Calculated properties

| Compound | System | Theory | Remark | Result |
|---|---|---|---|---|
| InGaZnO₄ (amorphous) | O atom (bonded to 2 Ga and 1 Zn; 2.99 Å from the defect) at interstitial H (charge -1; as a hydroxyl; nearest metals Ga at 2.2 Å, Zn at 2.3 Å, Ga at 2.7 Å, Ga at 2.7 Å and In at 3.0 Å) | HSE06 on r2SCAN geometries | such values missed their lab check; a learned potential made the glass; metals trap two of the electrons, and in HSE06 such forms are almost never as stable as charge +1 | NQCC C_Q for ¹⁷O 3.40 MHz |
| interstitial O in amorphous In-Ga-Zn oxide (In:Ga:Zn = 3:1:1) | at a site where it rests at charge 0 as a peroxide ion, with O bonded to In at 2.16 Å, In at 2.19 Å, and O bonded to In at 2.16 Å, In at 2.19 Å, Zn at 2.48 Å | HISS | a learned potential made the glass; not checked against measurements, and a related check on crystals missed; a single hole may be bound too weakly; one site in one model | effective U of the defect -0.05 eV |